## ZnCr2O7 in No. 4
r2SCAN meta-GGA results
bulk modulus: 15 GPa

## Hf3TiRh2 in P4/mmm
r2SCAN meta-GGA results
bulk modulus: 154 GPa

## La6SbAs3Te2 in No. 12
r²SCAN+rVV10 results
bulk modulus: 66 GPa

## FePd8 in No. 139
r2SCAN meta-GGA results
bulk modulus: 186 GPa

## FeIrPt6 in No. 139
r2SCAN meta-GGA results
bulk modulus: 269 GPa

## SrAg5Zn2 in No. 71
r2SCAN meta-GGA results
bulk modulus: 68 GPa

## La2W2O9 in P-1
r2SCAN meta-GGA results
bulk modulus: 103 GPa

## NiMnAsO6 in No. 163
r²SCAN+U results
bulk modulus: 172 GPa

## Rb8ZrMo6O24 in No. 12
r2SCAN meta-GGA results
bulk modulus: 28 GPa

## MgCd in No. 51
r2SCAN meta-GGA results
bulk modulus: 51 GPa

## Cu3Au2Zn4 in No. 12
r2SCAN meta-GGA results
bulk modulus: 137 GPa

## BaSr11Al4O16F4 in P422
r2SCAN meta-GGA results
bulk modulus: 100 GPa

## C4H6BF4LiO2 in No. 19
r²SCAN+rVV10 results
bulk modulus: 11 GPa

## YTiO3 in No. 9
r²SCAN+U results
bulk modulus: 145 GPa
expt.: YTiO3 (GdFeO3-type perovskite, Pnma): bulk modulus 163 GPa (isothermal, from high-pressure compression)

## C26H31NO3 in No. 1
r²SCAN+rVV10 results
bulk modulus: 13 GPa

## AsP3O9 in No. 9
r2SCAN meta-GGA results
bulk modulus: 34 GPa

## Hf2CrMn3 in No. 166
r2SCAN meta-GGA results
bulk modulus: 83 GPa

## VFe14Ga in Cmmm
r2SCAN meta-GGA results
bulk modulus: 166 GPa

## Zn3Al2S6 in R3
r2SCAN meta-GGA results
bulk modulus: 54 GPa

## C9H9Br2CuN2 in C2/m
r²SCAN+rVV10 results
bulk modulus: 16 GPa

## C10H12O3 in No. 4
r²SCAN+rVV10 results
bulk modulus: 16 GPa

## SrMnAl11 in No. 12
r2SCAN meta-GGA results
bulk modulus: 72 GPa

## (ClF2)(AsF6) in No. 15
r²SCAN+rVV10 results
bulk modulus: 14 GPa

## TmNiGe in No. 62
r2SCAN meta-GGA results
bulk modulus: 122 GPa

## Y2Ag2TeSe3 in No. 8
r²SCAN+rVV10 results
bulk modulus: 58 GPa

## La2GeMoO8 in I-4
r2SCAN meta-GGA results
bulk modulus: 132 GPa

## CaIrAl4 in No. 51
r2SCAN meta-GGA results
bulk modulus: 88 GPa

## BiCuSe2 in No. 62
r²SCAN+rVV10 results
bulk modulus: 51 GPa

## Rb3Bi5Cu2S10 in Pnnm
r²SCAN+rVV10 results
bulk modulus: 38 GPa

## Ti2Si2AsSe in No. 99
r2SCAN meta-GGA results
bulk modulus: 125 GPa

## NiSn(PO4)2 in P21/m
r²SCAN+U results
bulk modulus: 60 GPa

## Y2NiIr3P4 in No. 115
r2SCAN meta-GGA results
bulk modulus: 185 GPa